DFT-PBEsol predicts that the polar orthorhombic Pca21 phase of ZrO2 in which lanthanum replaces 6.25% of the cations, filling consecutive cation planes normal to c one at a time, and 1.56% of the oxygen atoms are removed for charge balance (stress-free Zr30La2O63 supercell, uniform ferroelectric switching through the tetragonal phase) (remark: not checked against measurements) has an activation barrier for ferroelectric switching of 41.4 meV per formula unit, an energy of the switched state relative to the initial state, with the dopant sites unchanged of 33.7 meV per formula unit and a spontaneous polarization Ps (half the switched charge along c) of 51.2 μC/cm2.
DFT-PBEsol predicts that wurtzite AlN with Ca on 4.17% of the cation sites and Si on 4.17% of the cation sites (stress-free, one quasi-random Al44Ca2Si2N48 cell, lowest unconstrained path found for polarization reversal in 48 formula units) (remark: not checked against measurements) has an activation barrier for ferroelectric switching of 85.0 meV per formula unit.
HSE06 on r²SCAN+rVV10 geometries predicts that polar orthorhombic (Pca21) ZrO2 with Ti on 6.25% of the cation sites ((001) film at -1% biaxial strain, one quasi-random Zr30Ti2O64 cell, lowest unconstrained path found for polarization reversal in 32 formula units) (remark: not checked against measurements; the path passes a structure below both polar states) has an activation barrier for ferroelectric switching of 35.8 meV per formula unit.
DFT-r2SCAN predicts that HfO2 (polar orthorhombic Pca2₁) doped with Ca on 3.12% of the cation sublattice and charge-balanced by vacancies on 1.56% of O sites (fully relaxed at zero stress, one Hf31CaO63 special quasirandom structure, uniform switching path that exchanges the polar and spacer layers) (remark: not checked against measurements; another path to the same state is lower) has an activation barrier for ferroelectric switching of 74.5 meV per formula unit.
DFT (LDA) predicts that polar orthorhombic (Pca21) ZrO2 with Ge on 12.5% of the cation sites, with the dopants filling adjacent cation planes in turn, normal to the polar phase's a axis (stress-free, Zr28Ge4O64 cell, uniform polarization reversal with oxygen crossing the cation planes, through Pbcm) (remark: not checked against measurements) has an activation barrier for ferroelectric switching of 154.2 meV per formula unit, an energy of the switched state relative to the initial state, with the dopant sites unchanged of 3.2 meV per formula unit and a spontaneous polarization Ps (half the switched charge along c) of 83.4 μC/cm2.
r²SCAN+rVV10 gives wurtzite AlN with Mg on 25% of the cation sites and Ta on 12.5% of the cation sites ((0001) film at +1% biaxial strain, one quasi-random Al30Mg12Ta6N48 cell, lowest unconstrained path found for polarization reversal in 48 formula units) (remark: not checked against measurements) an activation barrier for ferroelectric switching of 60.4 meV per formula unit.
DFT-r2SCAN gives polar orthorhombic HfO2 (space group Pca2_1) with 3.12% of the cations replaced by Y and 3.12% by Nb (stress-free, one Hf30YNbO64 SQS, homogeneous ferroelectric reversal, oxygen shifting across the cation planes via the Pbcm phase) (remark: not checked against measurements) an activation barrier for ferroelectric switching of 176.1 meV per formula unit, an energy of the switched state relative to the initial state, with the dopant sites unchanged of 0.5 meV per formula unit and a spontaneous polarization Ps (half the switched charge along c) of 69.3 μC/cm2.
r²SCAN+rVV10 predicts that polar orthorhombic ZrO2 (space group Pca2_1) with 6.25% of the cations replaced by Gd and 3.12% of the anions replaced by F (stress-free, one Zr30Gd2O62F2 SQS, homogeneous ferroelectric reversal, oxygen shifting across the cation planes via the Pbcm phase) (remark: not checked against measurements) has an activation barrier for ferroelectric switching of 134.6 meV per formula unit, an energy of the switched state relative to the initial state, with the dopant sites unchanged of 5.5 meV per formula unit and a spontaneous polarization Ps (half the switched charge along c) of 65.6 μC/cm2.
DFT-PBEsol gives the polar Pca2₁ phase of Hf0.5Zr0.5O2 with 18.8 cat.% Ce (fully relaxed at zero stress, one Hf13Zr13Ce6O64 special quasirandom structure, uniform switching path that exchanges the polar and spacer layers) (remark: not checked against measurements) an activation barrier for ferroelectric switching of 21.9 meV per formula unit, an energy of the switched state relative to the initial state, with the dopant sites unchanged of 2.0 meV per formula unit and a spontaneous polarization Ps (half the switched charge along c) of 44.7 μC/cm2.
DFT-r2SCAN predicts that B-doped wurtzite Ga0.75Sc0.25N with B on 16.7% of cation sites (stress-free, one Ga28Sc12B8N48 SQS, homogeneous ferroelectric reversal along the path through the layered-hexagonal nonpolar reference) (remark: not checked against measurements) has an activation barrier for ferroelectric switching of 232.4 meV per formula unit and an energy of the switched state relative to the initial state, with the dopant sites unchanged of -14.5 meV per formula unit.
DFT-r2SCAN gives HfO2:Si in the polar orthorhombic phase at 6.25% cation substitution, the dopants filling adjacent (010) cation planes in turn (zero stress, Hf30Si2O64 supercell, homogeneous switching with the polar and spacer layers exchanging roles) (remark: not checked against measurements) an activation barrier for ferroelectric switching of 6.8 meV per formula unit, an energy of the switched state relative to the initial state, with the dopant sites unchanged of 0.2 meV per formula unit and a spontaneous polarization Ps (half the switched charge along c) of 30.6 μC/cm2.
r²SCAN+rVV10 gives Sc-doped wurtzite AlN with Sc on 16.7% of cation sites ((0001)-oriented film at +3% epitaxial strain, biaxial, one Al40Sc8N48 special quasirandom structure, uniform switching through the hexagonal layered (h-BN-type) phase) (remark: not checked against measurements) an activation barrier for ferroelectric switching of 134.7 meV per formula unit and an energy of the switched state relative to the initial state, with the dopant sites unchanged of 0.6 meV per formula unit.
DFT (LDA) gives polar orthorhombic Hf0.5Zr0.5O2 (space group Pca2_1) with 6.25% of the cations replaced by Ta and 3.12% of the anions replaced by N (stress-free, one Hf15Zr15Ta2O62N2 SQS, homogeneous ferroelectric reversal, oxygen shifting across the cation planes via the Pbcm phase) (remark: not checked against measurements) an activation barrier for ferroelectric switching of 150.6 meV per formula unit, an energy of the switched state relative to the initial state, with the dopant sites unchanged of 5.5 meV per formula unit and a spontaneous polarization Ps (half the switched charge along c) of 66.7 μC/cm2.
HSE06 on r²SCAN+rVV10 geometries predicts that polar orthorhombic HfO2 (space group Pca2_1) with 12.5% of the cations replaced by Al and 12.5% by Ta (zero stress, single Hf24Al4Ta4O64 SQS, homogeneous polarization switching via the tetragonal phase) (remark: not checked against measurements; the tetragonal structure is no minimum here, so the path may pass by others) has an activation barrier for ferroelectric switching of 32.8 meV per formula unit.
r²SCAN+rVV10 predicts that ZrO2 (polar orthorhombic Pca2₁) doped with Ca on 3.12% of the cation sublattice and charge-balanced by vacancies on 1.56% of O sites ((001) film, -1% biaxial strain, Zr31CaO63 SQS cell, homogeneous polarization switching via the tetragonal phase) (remark: not checked against measurements) has an activation barrier for ferroelectric switching of 33.8 meV per formula unit, an energy of the switched state relative to the initial state, with the dopant sites unchanged of 16.2 meV per formula unit and a spontaneous polarization Ps (half the switched charge along c) of 51.6 μC/cm2.
DFT-PBEsol gives orthorhombic Pca2₁ Hf0.5Zr0.5O2 (film orientation (111), biaxial strain -1%, one Hf16Zr16O64 SQS, switching path: uniform, via Pbcm, oxygen through the cation planes) (remark: not checked against measurements) an activation barrier for ferroelectric switching of 147.7 meV per formula unit and a spontaneous polarization Ps (half the switched charge along c) of 65.9 μC/cm2.
DFT-PBEsol gives Hf0.5Zr0.5O2 (polar orthorhombic Pca2₁) doped with Mg on 3.12% of the cation sublattice and charge-balanced by vacancies on 1.56% of O sites ((111) epitaxial film, -2% biaxial strain, alloy modeled by one Zr16Hf15MgO63 SQS, polarization reversal of 32 formula units along the lowest path found without constraints) (remark: not checked against measurements) an activation barrier for ferroelectric switching of 25.2 meV per formula unit.
r²SCAN+rVV10 predicts that wurtzite GaN with Lu on 50% of the cation sites (stress-free, one quasi-random Ga24Lu24N48 cell, uniform polarization reversal through the layered hexagonal structure) (remark: not checked against measurements) has an activation barrier for ferroelectric switching of 129.1 meV per formula unit, an energy of the switched state relative to the initial state, with the dopant sites unchanged of 4.3 meV per formula unit and a spontaneous polarization Ps (half the switched charge along c) of 95.0 μC/cm2.
DFT (LDA) gives B-doped wurtzite Ga0.75Sc0.25N with B on 12.5% of cation sites (unstressed, one Ga30Sc12B6N48 SQS, +P to −P along the lowest unconstrained path located, 48 f.u. switched) (remark: not checked against measurements) an activation barrier for ferroelectric switching of 60.3 meV per formula unit.
HSE06 on r²SCAN+rVV10 geometries gives wurtzite AlN with Lu on 8.33% of the cation sites ((0001) film at 0% biaxial strain, one quasi-random Al44Lu4N48 cell, lowest unconstrained path found for polarization reversal in 48 formula units) (remark: not checked against measurements) an activation barrier for ferroelectric switching of 74.3 meV per formula unit.
DFT-PBEsol predicts that Sc-doped wurtzite GaN with Sc on 25% of cation sites ((0001) epitaxial film, +3% biaxial strain, alloy modeled by one Ga36Sc12N48 SQS, polarization reversal of 48 formula units along the lowest path found without constraints) (remark: not checked against measurements) has an activation barrier for ferroelectric switching of 70.4 meV per formula unit.
r²SCAN+rVV10 predicts that ZrO2 (polar orthorhombic Pca2₁) doped with Mg on 3.12% of the cation sublattice and charge-balanced by vacancies on 1.56% of O sites (film orientation (001), biaxial strain +1%, one Zr31MgO63 SQS, switching path: uniform, via Pbcm, oxygen through the cation planes) (remark: not checked against measurements) has an activation barrier for ferroelectric switching of 130.1 meV per formula unit, an energy of the switched state relative to the initial state, with the dopant sites unchanged of 0.0 meV per formula unit and a spontaneous polarization Ps (half the switched charge along c) of 66.9 μC/cm2.
DFT-r2SCAN gives La-doped wurtzite GaN with La on 8.33% of cation sites ((0001)-oriented film at +1% epitaxial strain, biaxial, one Ga44La4N48 special quasirandom structure, uniform switching through the hexagonal layered (h-BN-type) phase) (remark: not checked against measurements) an activation barrier for ferroelectric switching of 461.8 meV per formula unit, an energy of the switched state relative to the initial state, with the dopant sites unchanged of 1.3 meV per formula unit and a spontaneous polarization Ps (half the switched charge along c) of 122.0 μC/cm2.
r²SCAN+rVV10 gives Gd-doped wurtzite GaN with Gd on 16.7% of cation sites ((0001)-oriented film at -2% epitaxial strain, biaxial, one Ga40Gd8N48 special quasirandom structure, uniform switching through the hexagonal layered (h-BN-type) phase) (remark: not checked against measurements) an activation barrier for ferroelectric switching of 537.2 meV per formula unit and an energy of the switched state relative to the initial state, with the dopant sites unchanged of 6.2 meV per formula unit.
DFT-PBEsol predicts that wurtzite AlN with Y on 33.3% of the cation sites (stress-free, one quasi-random Al32Y16N48 cell, lowest unconstrained path found for polarization reversal in 48 formula units) (remark: not checked against measurements) has an activation barrier for ferroelectric switching of 29.4 meV per formula unit.
DFT (LDA) predicts that La-doped wurtzite Al0.67Sc0.33N with La on 16.7% of cation sites ((0001) epitaxial film, 0% biaxial strain, alloy modeled by one Al24Sc16La8N48 SQS, polarization reversal of 48 formula units along the lowest path found without constraints) (remark: not checked against measurements) has an activation barrier for ferroelectric switching of 34.6 meV per formula unit.
HSE06 on r²SCAN+rVV10 geometries predicts that Ga-doped wurtzite Al0.67Sc0.33N with Ga on 16.7% of cation sites ((0001) epitaxial film, 0% biaxial strain, alloy modeled by one Al24Sc16Ga8N48 SQS, polarization reversal of 48 formula units along the lowest path found without constraints) (remark: not checked against measurements) has an activation barrier for ferroelectric switching of 69.1 meV per formula unit.
DFT-r2SCAN predicts that polar orthorhombic (Pca21) ZrO2 with Al on 12.5% of the cation sites and Nb on 12.5% of the cation sites (stress-free, one quasi-random Zr24Al4Nb4O64 cell, uniform polarization reversal with the polar and spacer layers swapping roles) (remark: not checked against measurements) has an activation barrier for ferroelectric switching of 13.8 meV per formula unit, an energy of the switched state relative to the initial state, with the dopant sites unchanged of 4.2 meV per formula unit and a spontaneous polarization Ps (half the switched charge along c) of 32.2 μC/cm2.
DFT-r2SCAN gives Hf0.5Zr0.5O2 (polar orthorhombic Pca2₁) doped with Gd on 6.25% of the cation sublattice and charge-balanced by vacancies on 1.56% of O sites ((111) film, -2% biaxial strain, Hf15Zr15Gd2O63 SQS cell, homogeneous polarization switching via the tetragonal phase) (remark: not checked against measurements) an activation barrier for ferroelectric switching of 47.1 meV per formula unit, an energy of the switched state relative to the initial state, with the dopant sites unchanged of 27.1 meV per formula unit and a spontaneous polarization Ps (half the switched charge along c) of 50.0 μC/cm2.
DFT-r2SCAN gives wurtzite AlN with Lu on 16.7% of the cation sites ((0001) film at +2% biaxial strain, one quasi-random Al40Lu8N48 cell, uniform polarization reversal through the layered hexagonal structure) (remark: not checked against measurements) an activation barrier for ferroelectric switching of 257.9 meV per formula unit, an energy of the switched state relative to the initial state, with the dopant sites unchanged of 1.8 meV per formula unit and a spontaneous polarization Ps (half the switched charge along c) of 111.2 μC/cm2.
r²SCAN+rVV10 predicts that wurtzite AlN with In on 33.3% of the cation sites ((0001) film at -1% biaxial strain, one quasi-random Al32In16N48 cell, uniform polarization reversal through the layered hexagonal structure) (remark: not checked against measurements) has an activation barrier for ferroelectric switching of 590.6 meV per formula unit, an energy of the switched state relative to the initial state, with the dopant sites unchanged of -0.2 meV per formula unit and a spontaneous polarization Ps (half the switched charge along c) of 130.3 μC/cm2.
r²SCAN+rVV10 predicts that Pca2_1 Hf0.5Zr0.5O2:(Gd,Sc) with 3.12% Gd and 3.12% Sc on the cation sublattice and 1.56% charge-compensating V_O on the O sublattice (stress-free, one Hf15Zr15GdScO63 SQS, homogeneous ferroelectric reversal, oxygen shifting across the cation planes via the Pbcm phase) (remark: not checked against measurements) has an activation barrier for ferroelectric switching of 147.1 meV per formula unit, an energy of the switched state relative to the initial state, with the dopant sites unchanged of -1.0 meV per formula unit and a spontaneous polarization Ps (half the switched charge along c) of 66.9 μC/cm2.